Calculated properties

r²SCAN+rVV10 run on In3Se4S [#8] finished: density = 5.35 g/cm³, cohesive energy = 3.30 eV/atom, states at Fermi level = 0.33 per eV per atom
DFT-r2SCAN run on B2TeO6 [#147] finished: shear modulus = 33.1 GPa, Young's modulus = 77.6 GPa
DFT-r2SCAN run on HfPaC2 [#166] finished: shear modulus = 133 GPa, Young's modulus = 331 GPa
r²SCAN+rVV10 run on PaTlO3 [#221] finished: shear modulus = 62 GPa, Young's modulus = 163 GPa
r²SCANh run on PdCaO2 [#141] finished: net magnetic moment = 0.0 μB/atom
DFT-PBEsol run on Zr2Ge [#140] finished: formation energy = -0.8 eV/atom
DFT-HSE06 run on RhAuS2 [#160] finished: calculated band gap = 1.3 eV
a search for surface states (r²SCAN) run on GaZn2PN4 [#7] finished: calculated semilocal surface band gap = 2.36 eV
DFT-r2SCAN run on Ir7Li4As6 [#229] finished: net magnetic moment = 0.0 μB/atom
DFT-r2SCAN run on Zr4BaN6 [#15] finished: volume = 16 Å³/atom
r²SCAN+rVV10 run on AlTaMoO6 [Cmmm] finished: shear modulus = 126 GPa, Young's modulus = 325 GPa
DFT-r2SCAN run on TaRuO4 [#113] finished: net magnetic moment = 0.0 μB/atom
r²SCAN+rVV10 run on NbGaSi22O48 [#1] finished: density = 2.84 g/cm³, energy above competing phases = 29 meV/atom, cohesive energy = 6.50 eV/atom
DFT-r2SCAN run on Ruddlesden–Popper TiLaNaO4, (001) surface plane finished: surface energy = 0.5 J/m2
DFT-r2SCAN run on Sr6Cr2Ge3MoO18 [#164] finished: largest atomic moment = 2.24 μB, magnetisation = 0.00 T, lead of parallel spins over the best other order = -39 meV per magnetic atom
DFT-r2SCAN run on Hf3CN2 [Immm], dilute Cu solute finished: heat of solution of Cu = 1.75 eV, heat of solution of Cu at saturation = 1.75 eV, change of volume by one atom of Cu = -0.2 Å³, excess of the heat at saturation over that from the element = 0.00 eV
r²SCAN+rVV10 run on Be2C [Fm-3m] finished: calculated band gap = 1.5 eV
r²SCAN+rVV10 run on hexagonal CsCdCl3 [P63/mmc] finished: net magnetic moment = 0.0 μB/atom
DFT-r2SCAN run on GaZn2MgLiO5 [#5] finished: volume = 11 Å³/atom
r²SCAN+rVV10 run on FeY2LiO6 [#14] finished: shear modulus = 82 GPa, Young's modulus = 208 GPa
r²SCAN+rVV10 run on Al2RbCs2AsSe3 [#11] finished: density = 4.02 g/cm³, energy above competing phases = 38 meV/atom, cohesive energy = 3.54 eV/atom
DFT-HSE06 run on IrSn10Mg6SbO30 [#8] finished: calculated band gap = 1.5 eV
DD-r²SCANH with spin-orbit coupling run on Sb2OSe2 [#12] finished: calculated band gap = 1.5 eV
r²SCAN+rVV10 run on MoInAs22Te12Se24 [#6] finished: density = 5.61 g/cm³, energy above competing phases = 22 meV/atom, cohesive energy = 2.97 eV/atom, states at Fermi level = 0.00 per eV per atom
r²SCAN, against HSE06's band edges run on Zn4MgCu4Li6Si5S20 [#82], substitutional nickel on the copper site (Ni_Cu) finished: defect's donor level, below the conduction-band bottom = 2.64 eV, defect's acceptor level, above the valence-band top = 2.72 eV, defect's deepest level, from the nearer band edge = 0.95 eV, peak energy of the acceptor's emission = 2.35 eV, defect's classical barrier to capture = 4.89 eV
DFT-r2SCAN run on KNbO2 [P63/mmc] finished: shear modulus = 97 GPa, Young's modulus = 241 GPa
DFT-r2SCAN run on Zr6Sc3C8 [#146] finished: shear modulus = 134 GPa, Young's modulus = 319 GPa
r²SCAN+rVV10 run on CsIr4Al3Ge [P4/nmm] finished: volume = 18 Å³/atom
r²SCAN+rVV10 run on PtCu6Te6 [#162] finished: density = 7.95 g/cm³, energy above competing phases = 109 meV/atom, cohesive energy = 3.58 eV/atom, states at Fermi level = 0.42 per eV per atom
DFT-HSE06 run on Ti3AlO8 [#59] finished: calculated band gap = 1.5 eV
r²SCAN+rVV10 run on Ga2ZnSiAs4 [#111], (101) surface plane finished: surface energy = 1.0 J/m2
r²SCAN+rVV10 run on Na2HI [P4/nmm] finished: net magnetic moment = 0.0 μB/atom